## CdAlSbSe (R3m)
PET-OMAD-S (machine-learned potential) results
cell volume per atom: 28.5 Å³/atom

## In2AlN3 (I-4m2), +1.5% (001) biaxial strain
GW (G₀W₀@r2SCAN) results
calculated smallest direct gap: 1.401 eV

## ZrNb2WS8 (P3m1)
r2SCAN+D3(BJ) results
frequency of the lowest Γ-point optical mode (negative values denote imaginary frequencies): 15.20 cm^-1

## Ag2GaBSe4 (I-4), using the Ag2InBSe4 cell parameters
hybrid DFT (HSE06) results
calculated bandgap energy: 1.61 eV

## Mo2RuIr5Al4 (I4/mmm), +1.6% uniaxial strain along [100], other dimensions held
BEEF-vdW results
density of electronic states g(E) within roughly 0.4 eV on either side of the Fermi level: 0.333 states/eV per atom

## infinite-layer CaCuO2, +2% (100) biaxial strain
DFT (r2SCAN) results
c-axis lattice parameter: 3.227 Å
ρ: 4.709 g/cc
mean nearest-neighbour (NN) spacing: 2.059 Å
minimum first-shell coordination distance d_min of Cu: 1.895 Å
longest center-to-vertex distance in the Cu coordination polyhedron: 1.955 Å
strain perpendicular to the (100) plane: -1.124 %
measured: unstrained CaCuO2 (tetragonal, P4/mmm): a = 3.85, c = 3.16 Å

## LaY4LiS8 (I-4)
DFT (PBEsol) results
bulk modulus: 79 GPa

## Al3GaP2As2 (Amm2), +1.6% uniaxial strain along [100]
r2SCAN-L results
cell volume per atom: 21.7 Å³/atom

## Au2InGaS4 (I-4)
MACE-MPA-0 (machine-learned potential) results
remark: without LO-TO splitting
top zone-centre optical mode: 296 cm^-1

## Cd2HgS3 (P3m1)
hybrid DFT (HSE06) results
calculated smallest direct gap: 1.369 eV

## Nb3Ta2Mo (Amm2)
hybrid DFT (HSE06) results
heat of formation: -0.06 eV/atom

## Li3AgCl4 (I-42m)
DFT (PBEsol) results
cell volume per atom: 21.3 Å³/atom

## Cs2NiF5 (P4/mmm), -3.6% [001] uniaxial strain
AM05+U results
magnetization M: 0.00 μ_B/atom

## K2FeGeTe4 (I-42m)
DFT (r2SCAN) results
cell volume per atom: 32.9 Å³/atom

## Nb3Pt2 (I4/mmm)
DFT (r2SCAN) results
frequency of the lowest Γ-point optical mode (negative values denote imaginary frequencies): 72.36 cm^-1

## La2SbTe (R-3m)
DFT (PBEsol) results
density of electronic states g(E) within roughly 0.2 eV on either side of the Fermi level: 0.465 states/eV per atom
average electron speed at the Fermi level: 5.817 10⁵ m/s
G_H: 30.45 GPa
isotropic Young's modulus in the Voigt–Reuss–Hill (VRH) scheme: 78.01 GPa
c11: 99.75 GPa
c12: 31.04 GPa